formula & symmetry & case & theory & remark & result \\
\hline
LuWO4Cl & P-1 & neutral Lu interstitial, 28-atom cell & HSE06 & doubtful & calculated widest gap near the Fermi level 2.686 eV; net spin moment of the cell 3 μB \\
sodium ferrite & #7 & cobalt at the iron position, site fraction 1/8 & HSE06 & - & calculated widest gap near the Fermi level 3.106 eV; calculated gap between filled and empty levels 3.106 eV; net spin moment of the cell 1 μB; largest spin moment on one atom 3.886 μB \\